monoclinic LaAmCl₄ (C2/c) by r2SCAN+rVV10 -> spacing between the uppermost valence band and the next one of like spin 0.01 eV